Simulation summary

With r2SCAN on HSE06 geometries, we obtain for the N self-interstitial (N_i) in beta-Si3N4 in P63/m (charge +2, spin 1/2, about Cs symmetry, nucleus: N with 1 N at 1.17 Å and 1 Si at 1.74 Å, part of the defect and with the most spin) a ¹⁴N quadrupole coupling constant e²qQ/h of 4.14 MHz and an atomic spin population (Voronoi partitioning) of 0.567 electrons.